DFT results

r²SCAN+rVV10 predicts that ZrTaS4 (space group C2/m) has a plasma frequency of 3.42 eV, a rms Fermi velocity of 5.14 ×10⁵ m/s, a resistivity times mean free path of 22.2 ×10⁻¹⁶ Ω m², a lowest plasma frequency of 1.09 eV, a highest plasma frequency of 4.40 eV and a resistivity times mean free path along best axis of 14.1 ×10⁻¹⁶ Ω m².
r²SCAN predicts that hexagonal Hf4AuC2Bi (space group P-6m2) has a plasma frequency of 3.93 eV, a rms Fermi velocity of 4.15 ×10⁵ m/s, a resistivity times mean free path of 15.0 ×10⁻¹⁶ Ω m², a lowest plasma frequency of 3.06 eV, a highest plasma frequency of 4.30 eV and a resistivity times mean free path along best axis of 13.6 ×10⁻¹⁶ Ω m².
r²SCAN predicts that tetragonal RuRhIn2 (space group P4/mmm) has a plasma frequency of 4.94 eV, a rms Fermi velocity of 6.37 ×10⁵ m/s, a resistivity times mean free path of 13.9 ×10⁻¹⁶ Ω m², a lowest plasma frequency of 4.77 eV, a highest plasma frequency of 5.02 eV and a resistivity times mean free path along best axis of 13.7 ×10⁻¹⁶ Ω m².
r²SCAN predicts that Zr2Rh4Ir2B (space group I4/mmm) has a plasma frequency of 4.64 eV, a rms Fermi velocity of 4.63 ×10⁵ m/s, a resistivity times mean free path of 11.3 ×10⁻¹⁶ Ω m², a lowest plasma frequency of 4.55 eV, a highest plasma frequency of 4.83 eV and a resistivity times mean free path along best axis of 10.8 ×10⁻¹⁶ Ω m².
r²SCAN predicts that hexagonal BaPdZn (space group P-6m2) has a plasma frequency of 3.95 eV, a rms Fermi velocity of 6.37 ×10⁵ m/s, a resistivity times mean free path of 21.2 ×10⁻¹⁶ Ω m², a lowest plasma frequency of 3.29 eV, a highest plasma frequency of 4.25 eV and a resistivity times mean free path along best axis of 19.0 ×10⁻¹⁶ Ω m².
r²SCAN gives CoAu2Zn8 (space group Immm) a plasma frequency of 3.97 eV, a rms Fermi velocity of 5.81 ×10⁵ m/s, a resistivity times mean free path of 20.6 ×10⁻¹⁶ Ω m², a lowest plasma frequency of 3.24 eV, a highest plasma frequency of 4.47 eV and a resistivity times mean free path along best axis of 18.0 ×10⁻¹⁶ Ω m².
r²SCAN predicts that PtSnP (space group P21/c) has a plasma frequency of 0.37 eV, a rms Fermi velocity of 2.31 ×10⁵ m/s, a resistivity times mean free path of 949 ×10⁻¹⁶ Ω m², a lowest plasma frequency of 0.27 eV, a highest plasma frequency of 0.48 eV and a resistivity times mean free path along best axis of 596 ×10⁻¹⁶ Ω m².
r²SCAN predicts that ScFe2GaC (space group Cmcm) has a plasma frequency of 2.58 eV, a rms Fermi velocity of 2.67 ×10⁵ m/s, a resistivity times mean free path of 22.2 ×10⁻¹⁶ Ω m², a lowest plasma frequency of 1.72 eV, a highest plasma frequency of 2.93 eV and a resistivity times mean free path along best axis of 17.4 ×10⁻¹⁶ Ω m².
r²SCAN predicts that tetragonal CoNi2Cu (space group P4/mmm) has a plasma frequency of 6.72 eV, a rms Fermi velocity of 4.97 ×10⁵ m/s, a resistivity times mean free path of 6.87 ×10⁻¹⁶ Ω m², a lowest plasma frequency of 6.59 eV, a highest plasma frequency of 6.78 eV and a resistivity times mean free path along best axis of 6.45 ×10⁻¹⁶ Ω m².
r²SCAN predicts that tetragonal LaIn (space group P4/mmm) has a plasma frequency of 3.53 eV, a rms Fermi velocity of 4.88 ×10⁵ m/s, a resistivity times mean free path of 23.3 ×10⁻¹⁶ Ω m², a lowest plasma frequency of 2.80 eV, a highest plasma frequency of 3.85 eV and a resistivity times mean free path along best axis of 19.6 ×10⁻¹⁶ Ω m².
r²SCAN predicts that tetragonal MgGaSn (space group I4mm) has a plasma frequency of 9.41 eV, a rms Fermi velocity of 13.6 ×10⁵ m/s, a resistivity times mean free path of 7.91 ×10⁻¹⁶ Ω m², a lowest plasma frequency of 8.29 eV, a highest plasma frequency of 9.92 eV and a resistivity times mean free path along best axis of 7.24 ×10⁻¹⁶ Ω m².
r²SCAN predicts that MgPd2Pt (space group Fm-3m) has a plasma frequency of 2.38 eV, a rms Fermi velocity of 2.96 ×10⁵ m/s and a resistivity times mean free path of 29.0 ×10⁻¹⁶ Ω m².
r²SCAN gives Cu2Au7Al2 (space group Immm) a plasma frequency of 6.45 eV, a rms Fermi velocity of 9.98 ×10⁵ m/s, a resistivity times mean free path of 12.4 ×10⁻¹⁶ Ω m², a lowest plasma frequency of 6.00 eV, a highest plasma frequency of 6.87 eV and a resistivity times mean free path along best axis of 11.0 ×10⁻¹⁶ Ω m².
r²SCAN predicts that La3Ni2Ge3 (space group Cmcm) has a plasma frequency of 1.89 eV, a rms Fermi velocity of 2.58 ×10⁵ m/s, a resistivity times mean free path of 38.6 ×10⁻¹⁶ Ω m², a lowest plasma frequency of 1.18 eV, a highest plasma frequency of 2.57 eV and a resistivity times mean free path along best axis of 22.9 ×10⁻¹⁶ Ω m².
r²SCAN predicts that Pd6InSn (space group P4/mmm) has a plasma frequency of 4.15 eV, a rms Fermi velocity of 4.02 ×10⁵ m/s, a resistivity times mean free path of 13.4 ×10⁻¹⁶ Ω m², a lowest plasma frequency of 4.03 eV, a highest plasma frequency of 4.21 eV and a resistivity times mean free path along best axis of 13.2 ×10⁻¹⁶ Ω m².
r²SCAN gives monoclinic Hf5O2N5 (space group Cm) a plasma frequency of 2.87 eV, a rms Fermi velocity of 6.63 ×10⁵ m/s, a resistivity times mean free path of 40.4 ×10⁻¹⁶ Ω m², a lowest plasma frequency of 1.58 eV, a highest plasma frequency of 4.24 eV and a resistivity times mean free path along best axis of 19.2 ×10⁻¹⁶ Ω m².
r²SCAN predicts that orthorhombic RbPtGe2 (space group Cmcm) has a plasma frequency of 3.82 eV, a rms Fermi velocity of 6.22 ×10⁵ m/s, a resistivity times mean free path of 22.8 ×10⁻¹⁶ Ω m², a lowest plasma frequency of 1.98 eV, a highest plasma frequency of 4.85 eV and a resistivity times mean free path along best axis of 14.4 ×10⁻¹⁶ Ω m².
r²SCAN gives monoclinic V3MoRu (space group C2/m) a plasma frequency of 5.19 eV, a rms Fermi velocity of 5.05 ×10⁵ m/s, a resistivity times mean free path of 9.94 ×10⁻¹⁶ Ω m², a lowest plasma frequency of 5.01 eV, a highest plasma frequency of 5.30 eV and a resistivity times mean free path along best axis of 9.59 ×10⁻¹⁶ Ω m².
r²SCAN predicts that hexagonal ErCuSn (space group P6_3/mmc) has a plasma frequency of 3.34 eV, a rms Fermi velocity of 5.72 ×10⁵ m/s, a resistivity times mean free path of 26.9 ×10⁻¹⁶ Ω m², a lowest plasma frequency of 2.35 eV, a highest plasma frequency of 3.74 eV and a resistivity times mean free path along best axis of 23.0 ×10⁻¹⁶ Ω m².
r²SCAN predicts that Ti2FeGa2 (space group I41/amd) has a plasma frequency of 1.28 eV, a rms Fermi velocity of 2.30 ×10⁵ m/s, a resistivity times mean free path of 73.0 ×10⁻¹⁶ Ω m², a lowest plasma frequency of 0.97 eV, a highest plasma frequency of 1.41 eV and a resistivity times mean free path along best axis of 62.2 ×10⁻¹⁶ Ω m².
r²SCAN predicts that tetragonal Nb4Fe5Zn (space group P4/mmm) has a plasma frequency of 2.60 eV, a rms Fermi velocity of 2.77 ×10⁵ m/s, a resistivity times mean free path of 22.7 ×10⁻¹⁶ Ω m², a lowest plasma frequency of 1.17 eV, a highest plasma frequency of 3.07 eV and a resistivity times mean free path along best axis of 16.3 ×10⁻¹⁶ Ω m².
r²SCAN predicts that RhGaAl2 (space group Cmcm) has a plasma frequency of 4.67 eV, a rms Fermi velocity of 6.79 ×10⁵ m/s, a resistivity times mean free path of 16.3 ×10⁻¹⁶ Ω m², a lowest plasma frequency of 3.86 eV, a highest plasma frequency of 5.34 eV and a resistivity times mean free path along best axis of 13.5 ×10⁻¹⁶ Ω m².
r²SCAN predicts that hexagonal YCo3Zn2 (space group P6/mmm) has a plasma frequency of 4.42 eV, a rms Fermi velocity of 5.84 ×10⁵ m/s, a resistivity times mean free path of 16.5 ×10⁻¹⁶ Ω m², a lowest plasma frequency of 3.41 eV, a highest plasma frequency of 5.94 eV and a resistivity times mean free path along best axis of 10.6 ×10⁻¹⁶ Ω m².
r²SCAN gives orthorhombic SrCo2Ga2 (space group Fddd) a plasma frequency of 0.93 eV, a rms Fermi velocity of 1.64 ×10⁵ m/s, a resistivity times mean free path of 106 ×10⁻¹⁶ Ω m², a lowest plasma frequency of 0.71 eV, a highest plasma frequency of 1.19 eV and a resistivity times mean free path along best axis of 66.1 ×10⁻¹⁶ Ω m².